- hexagonal SiC (4H, P6₃mc) with 1.3×10²¹ Pb atoms/cm³ occupying 2.78% of the Si positions, neutral dopant in a periodic supercell, hexagonal site with 4 C neighbors, undoped r2SCAN lattice parameters, 3m site symmetry, without SOC: r2SCAN (remark: not checked against measurements; another form is close in energy, and other methods may prefer it) doping-induced valence band edge shift (aligned at the host cores) 0.086 eV, spectral weight PKm(k) of the valence band edge state 78 %, atom-projected weight of Pb at the valence band edge EV 6.2 %, ΔE_CBM (doped minus undoped, host cores aligned) 0.046 eV, remaining spectral weight at the bottom of the conduction band 97 %, Pb contribution to the conduction band minimum 1.7 %
- a-SiO₂ (4.1 F/nm²), etch step (*O)2SiF2 + COF2(g) → (*O)SiF3 + *OCOF (COF2 breaking the Si-O back bond; once the site has reacted with 1 HF), Si site, starting coordination 2 F (1.56, 1.57 Å) + 2 O (1.60, 1.60 Å), rupture of the 1.60 Å bond, lateral cell area 1.45 nm²: transition-state theory on HSE06-D3(BJ)//r²SCAN+rVV10 with a CCSD(T) cluster correction (remark: r2SCAN+rVV10 missed its lab check on barriers; one patch of a glass that a learned potential made; one site of one small amorphous model; the surface is metastable, as it has a lower form) log10 reaction rate (s⁻¹ per free site, from gas, 1 Torr, 25 °C) -31.4, log10 reaction rate (s⁻¹ per free site, from gas, 1 Torr, 250 °C) -17.8, log10 reaction rate (s⁻¹ per free site, from gas, 1 Torr, 600 °C) -10.3, log10 k (k in s⁻¹, reaction from the adsorbed state, 25 °C) -25.6, log10 k (k in s⁻¹, reaction from the adsorbed state, 250 °C) -9.9, log10 k (k in s⁻¹, reaction from the adsorbed state, 600 °C) -1.5
- cubic gallium arsenide, tin substitutional on gallium next to an oxygen substitutional on arsenic, charge +1, spin 1/2, about C3v symmetry, nucleus: Ga with 1 O at 2.03 Å and 3 As at 2.44 to 2.51 Å, 3.82 Å from the atom with the most spin, mean of 3 alike: DD-PBE0 on HSE06 geometries (remark: this charge is never the stable one; the isotropic part lacks core polarization) Fermi contact term for ⁶⁹Ga -5.42 MHz, Ga-69 dipolar hyperfine constant A_dip (A∥ = A_iso + 2A_dip) 2.21 MHz
- In-Ga-Zn oxide (amorphous, 5:1:6 metal atomic ratio), Zn atom (bonded to 4 O at 1.92 to 2.01 Å), non-defective cell, melt-quench realization 6: LAK on r²SCAN geometries (remark: such values missed their lab check; a learned potential made the glass) C_Q (e²qQ/h) of ⁶⁷Zn 30.0 MHz
- elementary step CH₃CH₂I* → C₂H₅* + I* on the Ru(0001) surface precovered by 1.9 chd nm⁻², 1.59 nm² cell, chd: 1,3-cyclohexadiene: optB88-vdW//rev-vdW-DF2 (remark: the same calculation in rev-vdW-DF2 missed its lab check on clean surfaces' barriers; any barrier to entering the layer is left out; further bonds break past the saddle) transition-state energy relative to the gas-phase reactant -1.17 eV
- amorphous In₂O₃, In atom (bonded to 5 O and 1 H; to 6 O without the defect; 1.92 Å from the defect) at an O vacancy with one H 3.8 Å away (charge -1; as H on metal; the missing O was bonded to 3 In; the metals nearest to the vacant site are In at 1.8 Å, In at 1.9 Å, In at 2.2 Å, In at 3.5 Å and In at 3.5 Å): r2SCAN (remark: such values missed their lab check, which had only other elements; a learned potential made the glass; it may ionize in a larger cell; metals trap two of the electrons, and in HSE06 such forms are almost never as stable as charge +1) quadrupole coupling constant C_Q of ¹¹⁵In -146 MHz, asymmetry ηQ of the quadrupole coupling tensor 0.86
- entrance-channel complex of the gas-phase HfHI₃ + BH₃ → HfH₂I₂ + BH₂I exchange reaction, spin singlet: PW6B95-D3(BJ)//ωB97X-D3(BJ) (remark: not checked against measurements) enthalpy relative to the separated reactants at 298 K -232.3 kJ mol⁻¹
- Cl loss from SiHCl₃* to give SiHCl₂* and Cl* on the Si-terminated (112) facet of tetragonal-phase WSi₂ already carrying 14.5 F adatoms per nm², surface cell area 1.24 nm²: r²SCAN+rVV10//rev-vdW-DF2 (remark: the same calculation in rev-vdW-DF2 missed its lab check on clean surfaces' barriers; the surface itself rearranges; the layer rearranges into a lower form than its reference; the layer has a lower arrangement that the search missed; counts from the reactant's rearranged layer; the top may be too high, as its layer is in a higher form than the reactant's; may include a further rebuilding of the surface; only an estimate, as no saddle converged) intrinsic activation energy of the surface step, from the adsorbed reactant 2.66 eV
- surface reaction NH₃* + F* ⟶ NH₂* + HF* on the Hf/N-terminated HfN(100) slab: harmonic transition-state theory on rev-vdW-DF2 (remark: this method missed its lab check on barriers; freeing the products takes more than this barrier; the path's real top is probably higher; only an estimate, as no saddle converged; a reactant or product has no intact minimum) log10 of the forward rate constant in s⁻¹ at 200 °C, per site at unit coverages -4.7, log10 of the forward rate constant in s⁻¹ at 300 °C, per site at unit coverages -1.6, log10 of the forward rate constant in s⁻¹ at 400 °C, per site at unit coverages 0.5
- amorphous In-Zn mixed oxide with a molar In-to-Zn ratio of 5:1, In atom (bonded to 5 O; 2.98 Å from the defect) at an O vacancy holding two H (charge 0; as two H on metals; the missing O was bonded to 2 In and 1 Zn; nearest metals Zn at 1.9 Å, In at 2.2 Å, In at 2.4 Å, Zn at 3.2 Å and In at 3.4 Å): r2SCAN (remark: not checked against measurements; a learned potential made the glass; the structure isn't a minimum in HSE06; with the core hole its sign may differ) initial-state indium 1s core-electron binding energy minus its mean value in the film without defects -0.25 eV, In 1s BE shift (initial state only, same atom, defective minus pristine) -0.01 eV
- amorphous In-Ga-Zn oxide (In:Ga:Zn = 2:1:3), O atom (neighbours In at 2.13 Å (which has 5 O), In at 2.16 Å (5 O), In at 2.23 Å (6 O), In at 2.27 Å (6 O); 2.84 Å from the defect) at an O vacancy (charge 0; the missing O was bonded to 1 In, 1 Ga and 1 Zn; nearest metals Ga at 1.7 Å, Zn at 1.7 Å, In at 2.2 Å, In at 3.0 Å and Zn at 3.3 Å), 1 eV broadening, energy scale calibrated to ZnO's measured peak: LAK with a full core hole on r²SCAN geometries (remark: such values missed their lab check; a learned potential made the glass) O K-edge absorption onset at a cross section of 0.25 Mb 531.36 eV, O K-edge XAS centroid (528–548 eV) 538.17 eV, position of the 1st of 2 absorption peaks at the O K edge 532.3 eV, O K-edge absorption peak energy (2nd of 2 peaks) 538.9 eV
- HZO (HfZrO₄) (space group Pc), hydrogen interstitial defect next to a strontium substitutional on hafnium, polar orthorhombic phase, Hf and Zr in alternate (001) planes, charge 0, spin 1/2, about C1 symmetry, nucleus: Zr with 7 O at 2.02 to 2.29 Å, 4.02 Å from the atom with the most spin: HSE06 (remark: this charge is never the stable one) quadrupolar coupling constant of ⁹¹Zr 24.9 MHz, asymmetry of the EFG tensor 0.50, atomic spin population (Voronoi partitioning) 0.009 electrons, local s-channel spin population (PAW-sphere projection) 0.002 electrons, spin-up minus spin-down p occupation in the atom's PAW sphere 0.003 electrons, d-orbital spin population in the atom's PAW sphere 0.003 electrons
- a-Al₂O₃ on a-InGaZnO₄, O atom (bonded to 1 H at 0.99 Å, 1 Ga at 1.91 Å and 1 Zn at 1.98 Å; bonded to the added H; 1.5 Å into the amorphous InGaZnO4 from the interface) at Fe on Ga's site with added H (charge +1; spin moment 5 μB; 1.6 Å into the amorphous InGaZnO4 from the interface) in a stack: r²SCAN ΔSCF on HSE06 geometries (remark: atoms' shifts narrowly missed their lab check; one small model of the interface; the mean of any spin-split line) defect-induced shift in the O 1s binding energy of the same atom 2.45 eV
- SiH₂Cl₂ adsorption complex on OH-covered amorphous Ta₂O₅, with 4.7 OH groups/nm², intact molecule, surface coverage 0.79 nm^-2: r²SCAN+rVV10 (remark: one small patch, and a learned potential made the glass; the surface is metastable, as it has a lower form; at best metastable, as a reacted form is lower in r2SCAN+rVV10) Bader net charge on the adsorbed molecule or its fragments 0.05 e, vacuum-level change caused by the adsorbate 1.00 eV
- clean ZrN(100) surface, ordered monolayer of the thiol C18H38S (R-SH → RS* + ½ H2, R = octadecyl), areal density 4.77 nm⁻², 1-molecule supercell: optB88-vdW on rev-vdW-DF2 geometries (remark: not checked against measurements; noisy by about 0.05 eV) Φ_bare 2.71 eV
- TaN (space group P-6m2), I migration by the interstitial mechanism, at rest I takes a site of N and pushes that atom out, in the fastest direction, within the (001) plane, under 1 bar of I2, as if the solution stayed dilute and no compound formed: r²SCAN+rVV10 + harmonic transition-state theory on rescaled r²SCAN geometries and vibrations (remark: not checked against measurements; the small cell strains the interstitial, raising its energy; the small cell strains the saddle, raising its energy; one saddle of the network is mostly a move of host atoms, with an assumed prefactor; a lower path may have been missed) log₁₀[Φ/(atoms m⁻¹ s⁻¹)] at 100 °C -279.0, log₁₀[Φ/(atoms m⁻¹ s⁻¹)] at 400 °C -147.1, log₁₀[Φ/(atoms m⁻¹ s⁻¹)] at 800 °C -85.9
- the aqueous equilibrium [TaO(OH)3(H2O)2] + C6H9N3O2 ⇌ [TaO(C6H8N3O2)(OH)2] + 3 H2O, ligand, in any protonation state: L-histidinate: r²SCAN-D4/SMD//B3LYP-D4 with 12 explicit outer waters (remark: not checked against measurements, and ωB97M-V/SMD's mean absolute error on binding constants is 2.5 log units) common logarithm of the reaction equilibrium constant at 25 °C -1.0
- the reaction Al(CH2CHCH2)(N(CH3)2)* → Al(CH2CHCH2)* + N(CH3)2* on Al-terminated NiAl(100): rev-vdW-DF2 (remark: this method missed its lab check) intrinsic activation energy of the surface step, from the adsorbed reactant 0.82 eV
- additional O atom in a-Ti₃₈B₂₅N₃₇, results from individual cells averaged: r²SCAN on a learned potential's geometries (remark: a learned potential made the glass; too high, as those sites weren't relaxed in DFT) median of the other sites' energies referenced to the most stable site 3.08 eV
- the aqueous cleavage of the Si-O bond of Si(GeH3)3-OH (a cluster model of SiGe) by H3PO4, 3 further explicit waters, etchant at 1 mol/L, direct path with no adduct: r²SCAN-D4/SMD//B3LYP-D4 (remark: this method missed its lab check; the change with temperature is unreliable) lg(k/s⁻¹) per bond from Eyring theory at 80 °C and c(etchant) = 1 mol/L 0.8, lg(k/s⁻¹) per bond from Eyring theory at 160 °C and c(etchant) = 1 mol/L 1.0
- tetragonal lead titanate (space group P4mm), manganese interstitial defect: DD-RSH-CAM (remark: a lower state may be missing; less sure for a partly filled d or f shell; a charge may not be stable; an unsure finite-size correction; this method missed its lab check) (7+/3+) thermodynamic transition level above the valence band edge 0.00 eV, (7+/3+) thermodynamic transition level below the conduction band edge 3.86 eV
- reaction Hf(CH3O)(MeCp)2(CH3)* → Hf(CH3O)(MeCp)(CH3)* + (MeCp)* on Si-terminated HfSi(210) (axes b < c < a): rev-vdW-DF2 (remark: this method missed its lab check; DFT didn't follow the whole path) intrinsic activation energy of the surface step, from the adsorbed reactant 0.99 eV, transition-state energy relative to the gas-phase reactant -0.91 eV
- silver (Ag) (space group Fm3̄m), freestanding 1.19 nm thick membrane with (111) surface orientation, made, 5 atomic layers thick, top surface covered by an ordered nitrogen overlayer at 6.9 atoms nm⁻², T = 300 K, current ∥ [101̄]: RPBE on rescaled r²SCAN geometries (remark: not checked against measurements; functionals differ widely on its moments) width-normalized ballistic conductance 7.61 G₀/nm, specific ballistic conductance Gb/A 0.485 ×10¹⁵ S/m², bulk-normalized ballistic conductance per area 0.560, σ/σ_bulk (same constant τ) 0.368, majority-spin ballistic conductance fraction G_maj/(G_maj + G_min) 47 %, G_bal/G_bal,clean along the same crystal direction 0.553
- entrance-channel complex of the gas-phase MoOF₄ + Zn(C₂H₅)₂ → MoO(C₂H₅)F₃ + Zn(C₂H₅)F exchange reaction, spin singlet: ωB97X-D3(BJ) interatomic distance R(Mo-F) for the bond cleaved during the reaction 1.86 angstrom, Mayer bond order of the Mo–F bond broken in the reaction 0.82, interatomic distance R(Zn-C) for the bond cleaved during the reaction 1.99 angstrom, Mayer bond order of the Zn–C bond broken in the reaction 0.84, d(Mo–C) for the bond formed by the reaction 2.95 angstrom, Mayer bond order for the molybdenum–carbon bond established in the course of the reaction 0.19
- elementary step Si₃H₈* → SiH₃SiHSiH₃* + H* on NiSi(111) (Ni/Si termination, PF₃ precoverage 2.6 nm⁻²), surface cell area 1.16 nm²: rev-vdW-DF2 (remark: this method missed its lab check on clean surfaces' barriers; any barrier to entering the layer is left out) transition-state energy relative to the gas-phase reactant -0.27 eV
- a single Ir adatom on Pt(111) under 3% of biaxial compression: PBEsol (remark: not checked against measurements) Ea for hopping along the fast-diffusion direction 0.219 eV
- HfO2 (space group P42/nmc), Co on Hf's site: r2SCAN (remark: this charge state isn't settled) μ_Co in the PAW sphere at defect charge state q = +6 1.27 μB, μ_Co in the PAW sphere at defect charge state q = +4 0.80 μB, μ_Co in the PAW sphere at defect charge state q = -1 3.06 μB, μ_Co in the PAW sphere at defect charge state q = -2 2.68 μB, μ_Co in the PAW sphere at defect charge state q = -4 1.46 μB
- zinc-blende AlP (space group F-43m), interstitial K, with the pure elements as reservoirs: HSE06 (remark: a lower state may be missing; not checked against measurements) formation energy (EF = Eg/2) 3.46 eV, lowest-formation-energy charge state at midgap 1 e, formation energy at the VBM for charge state +1 2.32 eV
- reactant complex of the gas-phase protolysis Co(Me-amd)2 + HCl → Co(Me-amd)Cl + HMe-amd, quartet; HMe-amd: N,N'-dimethylacetamidine, Me-amd: N,N'-dimethylacetamidinate: ωB97X-D3(BJ) interatomic distance R(Co-N) for the bond cleaved during the reaction 2.04 angstrom, Mayer bond order of the Co–N bond broken in the reaction 0.95, interatomic distance R(H-Cl) for the bond cleaved during the reaction 1.37 angstrom, Mayer bond order of the H–Cl bond broken in the reaction 0.83, d(Co–Cl) for the bond formed by the reaction 3.59 angstrom, Mayer bond order for the cobalt–chlorine bond established in the course of the reaction 0.04
- β-Ga2O3 (space group C2/m), Na on Ga's site, octahedral Ga site, neutral: r2SCAN off-centre shift of sodium relative to the lattice site 0.20 angstrom
- hafnium silicate (HfSiO₄) (space group I4₁/amd), silicon-on-hafnium antisite next to a boron substitutional on silicon, charge -2, Cs symmetry, local vibrational mode: the 2nd highest of 3, mostly of atoms other than the defect's B, in a phonon gap: r2SCAN fraction of the mode's kinetic energy on an O atom 1.55 Å from the defect's B (larger fraction of 2 such atoms) 0.41, fractional contribution to the mode's kinetic energy from the smaller contributor of 2 oxygen atoms 1.55 Å from the defect's boron 0.41, fraction of the mode's kinetic energy localized on the defect's B atom 0.05, kinetic energy distribution (KED) fraction for one silicon atom in the vicinity of the defect 0.04
- tantalum (Ta) (space group Im3̄m), nitrogen interstitial defect, NH₃/H₂ atmosphere at 1 bar per gas, in the absence of compound formation: RPBE on rescaled r²SCAN geometries (remark: the same calculation in r2SCAN missed its lab check on heats of solution; beyond the dilute limit, so only a formal value) log₁₀ solubility of N (N/host atomic ratio) at 100 °C 24.3, log₁₀ solubility of N (N/host atomic ratio) at 400 °C 14.2, log₁₀ solubility of N (N/host atomic ratio) at 800 °C 9.7